Simulation summary

chalcopyrite CuAlS₂, Sb incorporated on the Al sublattice (Sb_Al), 1 in 8 / r²SCAN / calculated largest eigenvalue gap in the neighborhood of the Fermi level: 1.466 eV / calculated ε(lowest unoccupied) − ε(highest occupied): 1.466 eV; vs measured: undoped CuAlS2 (chalcopyrite, I-42d): band gap = 3.5 eV
La4Co2Sn5 in C2/m / SCAN+rVV10 (remark: doubtful: it includes the strain energy of another functional's geometry) / ΔEf: -0.69 eV per atom
TiPdNiAu in I-4m2 / HSE / calculated bandgap: 0.00 eV
Co, slab model of the (0001) surface, about 10 Å thick, with Rh for the outermost Co / DFT-LDA / total magnetic moment per atom: 1.07 μB/atom
HfTaNb6 in Amm2 / GGA-PBEsol / DOS near EF (about ±0.4 eV): 1.391 states/eV per atom
beta-cristobalite SiO₂ in I4̄2d, Ir incorporated on the Si sublattice (Ir_Si), 25% Ir / mBJ / net magnetic moment of the simulation cell (spin only): 1 Bohr magnetons / maximum local spin moment: 0.735 Bohr magnetons
orthorhombic Sr₅Ag₃ in Fmmm, Ba incorporated on the Sr sublattice (Ba_Sr) (4-fold site), 1 in 20 / optB88-vdW / DOS near EF (about ±0.4 eV): 0.694 states/eV per atom
orthorhombic Nb₄SeS in Imma / HSE06+D3(BJ) / calculated bandgap: 0.00 eV